| Compound | System | Theory | Remark | Result |
|---|---|---|---|---|
| 4H-SiC (P63mc) with a substitutional Al concentration of 3.0×10²¹/cm³ (6.25% of Si lattice sites) | r2SCAN cell dimensions of the dopant-free crystal, periodic neutral dopants, h site 4-fold coordinated by C, local point group 3m, spin-orbit effects excluded | TASK on r²SCAN geometries | not checked against measurements; another form is close in energy, and other methods may prefer it | number of free holes contributed by each dopant atom 1 |
| amorphous InGaZnO4 cooled from the melt at 3 K/ps | Ga atom (bonded to 4 O; 3.50 Å from the defect) at an O vacancy (charge 0; the missing O was bonded to 1 In and 2 Ga; nearest metals Ga at 1.7 Å, In at 1.9 Å, Ga at 2.4 Å, In at 3.3 Å and Ga at 3.4 Å) | DFT-r2SCAN | not checked against measurements; a learned potential made the glass; with the core hole its sign may differ | initial-state chemical shift of the Ga 1s binding energy from its mean in the defect-free film -0.19 eV; initial-state ΔBE(Ga 1s) vs. the same atom without the defect -0.07 eV |
| gaseous [Ba(NEt2)2]2 | - | PBE0-D3(BJ) | - | shortest centre–ligand Ba–N bond length 2.433 angstrom; longest center-to-ligand Ba-N distance 2.713 angstrom; intrinsic atomic orbital charge on the central Ba 1.86 e; Bader charge of the central Ba atom 1.52 e; M···M distance (M = central atom) 3.977 angstrom |
| *MoOCl4 + *H → *MoOCl3 + *HCl over Mo/N-terminated β-phase Mo2N(001) | - | rev-vdW-DF2 | this method puts whole depositions too far uphill | reaction energy at infinite separation of the adsorbed species 1.03 eV |
| the gas-phase dissociative ionization e⁻ + CH2=NH → H2CN⁺ (rearranged) + H + 2 e⁻ | parent molecule: methanimine | PBE0-D3(BJ)//ωB97X-D3(BJ) | - | thermochemical reaction threshold ΔE(0 K) 11.17 eV |
| Si dangling bond (backed by two Si and one Ge) with added OH near the interface of HfO2/SiO2 on Si0.75Ge0.25(001) strained to Si | depth 0.5 Å in Si0.75Ge0.25 from interface 1, upper Si0.75Ge0.25(001)/SiO2 interface | DFT-HSE06 | one site in one model; shallow levels aren't counted; a lower structure may be missing | stable charge state for EF from EV to EC in Si0.75Ge0.25 0.00 e |
| aqueous cleavage of the Si-Si bond of SiH2(OH)-SiH2PH2 (a cluster model of phosphorus-doped silicon) by HF2⁻ | plus 3 explicit H2O, etchant conc. 1 M, proceeding associatively on a path other than the lowest found | PBE0-D3(BJ)/SMD//B3LYP-D4 | this method missed its lab check | effective activation Gibbs energy at 25 °C (maximum rise above the lowest preceding minimum, reactants included) 74.8 kJ mol⁻¹ |
| Be-doped polar orthorhombic ZrO2 (Pca2₁) with Be on 3.12% of cation sites and charge-compensating vacancies on 1.56% of O sites | (111) film, 0% biaxial strain, Zr31BeO63 SQS cell, single domain, axis 1 = long axis, axis 3 ∥ P (fluorite reference) | r²SCAN+rVV10 | not checked against measurements; functionals disagree widely | stress-form piezoelectric constant (e33) -2.22 C/m² |
| pair of neutral Cr and Se atoms in vacuum | lowest electronic state found, unrestricted calculation | scalar-relativistic r²SCAN | spin-contaminated, so the true ground state's may differ | number of spin-up minus spin-down electrons with the atoms 2 Å apart 4 |
| CH3N(C)CH2CH2N(CH)CH3(ads) → CH3N(C)CH2CH2N(C)CH3(ads) + H(ads) on CoAl(110) with mixed Al/Co termination | - | harmonic transition-state theory on optB88-vdW//rev-vdW-DF2 | the same calculation in rev-vdW-DF2 missed its lab check on barriers; no saddle was found on the path | base-10 logarithm of the per-site reverse rate constant in s⁻¹ at 300 °C and unit coverages 4.2 |
| cleavage of free CHF2Br⁺ into CF2Br and H with the charge retained on the H fragment | - | ωB97M-V//ωB97X-D3(BJ) | not checked against measurements | dissociation energy D_0 6.84 eV |
| EI fragmentation Ru(CO)(PH3) + e⁻ → [CO]⁺ + Ru(PH3) + 2e⁻ (gas phase) | - | B2GP-PLYP-D3(BJ)//ωB97X-D3(BJ) | not checked against measurements; a ground state's spin is unsure; a species has a lower, rearranged form | thermochemical reaction threshold ΔE(0 K) 16.33 eV |
| gas-phase dissociation AlCl2(dmae) → AlCl2 + dmae | dmae: 2-dimethylaminoethoxo | B2GP-PLYP-D3(BJ)//ωB97X-D3(BJ) | not checked against measurements | 0 K bond dissociation energy 6.27 eV |
| reaction Ru(Me-amd)* + H* → Ru* + HMe-amd* on Ru/Si-terminated CsCl-type RuSi(110) | HMe-amd: N,N'-dimethylacetamidine, Me-amd: N,N'-dimethylacetamidinate | r²SCAN+rVV10//rev-vdW-DF2 | this method puts whole depositions too far uphill | reaction energy at infinite separation of the adsorbed species 0.45 eV |
| gaseous GeMe(OH)2⁻ | singlet, anion of: dihydroxo(methyl)germanium | ωB97X-D3(BJ) | - | zero point energy (ZPE) 1.686 eV |
| a single Ta adatom on bare α-Al2O3(0001) | unreacted with the surface | r²SCAN+rVV10 | this method missed its lab check | single-atom adsorption strength relative to the gas-phase atom (higher = more strongly bound) 3.80 eV |
| wurtzite CoO(0001) with 5.7 bridging OH per nm² (a model of cobalt's native oxide) | tetrakis(dimethylamido)molybdenum adsorbed, 1.40 nm² cell | r²SCAN+rVV10 | an electron probably moves on adsorption; includes a rearrangement of the surface | minimum interatomic distance between Mo of the adsorbed molecule and O of the substrate surface 2.11 angstrom; minimum interatomic distance between N of the adsorbed molecule and Co of the substrate surface 2.06 angstrom; maximum Mo-N bond elongation upon adsorption 16 %; total Bader charge of the adsorbed molecule 0.47 e |
| amorphous In-Zn oxide (In:Zn = 1:3) | mean spectrum of 8 random O atoms, defect-free, quenched sample 4, 1 eV broadening, energy scale calibrated to ZnO's measured peak | r²SCAN with a full core hole | not checked against measurements; a learned potential made the glass | oxygen K-shell absorption cross-section σ at the spectrum's only peak 1.05 Mb |
| ClF3 adsorbate on a dried a-SiO2 slab with strained, exposed Si and 1.4 free OH groups/nm² | 0.69 intact molecules per nm² | HSE06-D3//r²SCAN+rVV10 | the same calculation in r2SCAN+rVV10 missed its lab check; one small patch, and a learned potential made the glass; the surface is metastable, as it has a lower form; at best metastable, as a reacted form is lower in r2SCAN+rVV10 | E_ads (negative for stable adsorption) -0.48 eV |
| the gas-phase dissociation AlCl(NEt2) → AlCl + NEt2 | - | ωB97M-V//ωB97X-D3(BJ) | not checked against measurements | 0 K bond dissociation energy 1.64 eV |
| amorphous In-Ga-Zn oxide (In:Ga:Zn = 1:3:6) | Zn atom (bonded to 4 O; 3.98 Å from the defect) at an O vacancy (charge +2; the missing O was bonded to 1 Ga and 2 Zn; nearest metals Zn at 1.9 Å, Ga at 2.4 Å, Zn at 2.5 Å, Ga at 2.8 Å and Zn at 3.6 Å) | DFT-r2SCAN | such values missed their lab check; a learned potential made the glass; the sign means little, as η is near 1 | zinc-67 quadrupolar coupling C_Q 21.2 MHz; quadrupolar asymmetry 0.99 |
| Si vacancy near the interface of SiO2 on 4H-SiC(11-20) | site 2.3 Å into 4H-SiC from slab interface 1 | TASK | one site in one model; the defect moves or rebonds away from this site; a broken-symmetry spin state; the same calculation in HSE06 missed its lab check | (+1/0) charge transition level above the VBM of 4H-SiC 1.69 eV; (0/-1) charge transition level above the VBM of 4H-SiC 2.21 eV |
| amorphous InGaZnO_x (In/Ga/Zn molar ratio 2/2/1) | In atom (bonded to 5 O at 2.08 to 2.18 Å), undefected host, quenched structure no. 4 | DFT-r2SCAN | such values missed their lab check, which had only other elements; a learned potential made the glass | ¹¹⁵In quadrupolar coupling constant C_Q 228 MHz; quadrupolar asymmetry 0.43 |
| sinoite (disilicon dinitride oxide) | complex formed by F replacing O and a N-on-O antisite, charge 0, atom: Si with 4 N at 1.62 to 1.79 Å, 1.6 Å from the defect | HSE06 ΔSCF on r²SCAN geometries | such values missed their lab check; the frozen core may make Si's shifts 10 to 20% too large | ΔBE(Si 2p) vs. defect-free bulk -1.24 eV |
| pair of neutral Cr and Fe atoms in vacuum | head-on impact, CM-frame energies, lowest electronic state obtained | scalar-relativistic r²SCAN | not checked against measurements | distance of closest approach at 1 eV 1.616 angstrom; distance of closest approach at 3 eV 1.422 angstrom; distance of closest approach at 10 eV 1.257 angstrom; distance of closest approach at 30 eV 1.092 angstrom; distance of closest approach at 100 eV 0.885 angstrom; distance of closest approach at 300 eV 0.691 angstrom |
| the gas-phase dissociative ionization e⁻ + ZrCl2(OH) → ZrCl2⁺ + OH + 2 e⁻ | - | ωB97M-V//ωB97X-D3(BJ) | not checked against measurements | thermochemical reaction threshold ΔE(0 K) 12.90 eV |
| (Sc + Ta)-doped rutile TiO2 (8-f.u. cell, Ti sites substituted with 2 Sc and 2 Ta) | lowest arrangement found, stress-free, space group Imma, the ideal rutile cell's axes a ≤ b | PBEsol on r²SCAN+rVV10 geometries | not checked against measurements | average titanium Born charge along a 5.56 e; mean Born effective charge Z*bb of Ti 5.56 e; average Born effective charge of Ti along the c axis 7.46 e; average scandium Born charge along a 4.26 e; mean Born effective charge Z*bb of Sc 4.26 e; average Born effective charge of Sc along the c axis 4.96 e |
| amorphous InGaZnO_x (In/Ga/Zn molar ratio 1/3/2) | Ga atom (bonded to 4 O at 1.81 to 1.90 Å) (the lower in coupling of 2 such), undefected host, quenched structure no. 2 | HSE06 on r²SCAN geometries | such values missed their lab check; a learned potential made the glass | ⁷¹Ga QCC (C_Q) -11.5 MHz |
| tetragonal germanium dioxide | As replacing Ge, charge +1, atom: Ge with 6 O at 1.87 to 1.91 Å, 2.9 Å from the defect | DFT-r2SCAN | - | ground-state q_Bader(Ge) 2.58 e; Δq_Bader(Ge) relative to the pristine bulk 0.00 e |
| hydrogen-covered Si0.5Ge0.5 (001) surface with 2×1 periodicity, apart from the reaction site | reaction Cl* + H* → HCl(g) (recombinative desorption) at the two atoms of one dimer (Si-Cl and Si-H), slab model with a 2.46 nm² lateral cell | HSE06-D3(BJ)//r²SCAN+rVV10 | not checked against measurements; one random arrangement of the alloy | E_rxn to fully separated products 2.96 eV |
| pair of neutral Pd and Ta atoms in vacuum | lowest electronic state found, unrestricted calculation | scalar-relativistic r²SCAN | - | number of spin-up minus spin-down electrons with the atoms 0.4 Å apart 3; number of spin-up minus spin-down electrons with the atoms 0.45 Å apart 5; number of spin-up minus spin-down electrons with the atoms 0.5 Å apart 5; number of spin-up minus spin-down electrons with the atoms 0.6 Å apart 5; number of spin-up minus spin-down electrons with the atoms 0.7 Å apart 5; number of spin-up minus spin-down electrons with the atoms 0.9 Å apart 3 |
| Sn single atom on a free-standing 1H-MoS2 monolayer with a single O-for-S substitution in the top S layer | - | r²SCAN+rVV10 | not checked against measurements; assumes that the spin changes freely | penetration barrier from above, relative to the landing site 5.94 eV; out-of-plane diffusion barrier across the sheet from the bottom side, from the landing site 5.74 eV |